First-principles data

sulvanite-type Cu3VTe4 was studied in DD-r2SCANH, where its calculated width of the largest electronic gap close to EF equals 1.216 eV and its calculated energy separation between the highest filled and lowest empty states equals 1.216 eV. The (010) face of TiMo [Pmmn, orthorhombic] (film 8.9 angstroms in thickness) was studied in DFT (r2SCAN), where its workfunction equals 4.47 eV. Cu4TiTe4 [I-42m] was studied in M06-SX, where its calculated width of the largest electronic gap close to EF equals 1.754 eV and its calculated energy separation between the highest filled and lowest empty states equals 1.754 eV. Re_Mo (site 1 of 2) in δ-MoN [P63mc, hexagonal] (1 out of 16) was studied in hybrid DFT (HSE06), where its DOS within ~0.4 eV of EF equals 0.258 states/eV per atom. Mn_Ga[0] in MnFeGa [I4mm, tetragonal] (simulation box of 27 atoms) was studied in DFT (r2SCAN), where its DOS within ~0.4 eV of EF equals 1.008 states/eV per atom, its near-EF spin polarization equals -23.38 %, its total spin magnetic moment of the cell equals 46.18 μ_B and its maximum local spin moment equals 2.934 μ_B. Within DFT-PBEsol, a neutral O interstitial in Pd2AuSn [P4/mmm] (32-atom cell, from the pure elements) is found to have a defect formation enthalpy ΔHf of 0.01 eV. chalcopyrite CdSiAs2 was studied in DFT (r2SCAN), where its V/N equals 23.9 Å3/atom. Within MVS, the (100) face of BaMgAuGa2 [Imm2, orthorhombic] (film 8.9 angstroms in thickness) is found to have a calculated Eg of 0.00 eV.